{"formula": "PoTe2", "sg": "#164", "xc": "vdW-DF-cx", "calculated excess of a free layer's least direct gap over its band gap [eV]": 0.06, "depth of a free layer's highest filled level below the vacuum's [eV]": 5.47, "step in the vacuum level across a free layer [eV]": 0.00, "calculated excess of a free layer's band gap over the crystal's [eV]": 1.00, "net moment of a free layer [μB per nm²]": 0}
{"formula": "SbBO3", "sg": "R3c", "xc": "r2SCAN+D4", "calculated excess of a free layer's least direct gap over its band gap [eV]": 0.07, "depth of a free layer's highest filled level below the vacuum's [eV]": 6.89, "step in the vacuum level across a free layer [eV]": 2.20, "calculated excess of a free layer's band gap over the crystal's [eV]": 0.70, "net moment of a free layer [μB per nm²]": 0}
{"formula": "YCl2F", "sg": "#194", "xc": "rev-vdW-DF2", "calculated excess of a free layer's least direct gap over its band gap [eV]": 0.06, "depth of a free layer's highest filled level below the vacuum's [eV]": 8.50, "step in the vacuum level across a free layer [eV]": 0.00, "calculated excess of a free layer's band gap over the crystal's [eV]": 0.50, "net moment of a free layer [μB per nm²]": 0}
{"formula": "alpha-germanium monosulfide", "xc": "rev-vdW-DF2", "calculated excess of a free layer's least direct gap over its band gap [eV]": 0.27, "depth of a free layer's highest filled level below the vacuum's [eV]": 5.44, "step in the vacuum level across a free layer [eV]": 0.00, "calculated excess of a free layer's band gap over the crystal's [eV]": 1.67, "net moment of a free layer [μB per nm²]": 0}